{"formula": "Ga3PAsSb", "sg": "Cm, No. 8", "xc": "DFT (PBE)", "average Ga-site bond length (4 nearest neighbors) [Å]": 2.523}
{"formula": "Ga2PAs", "sg": "Cm", "xc": "DFT (PBE)", "average Ga-site bond length (4 nearest neighbors) [Å]": 2.435}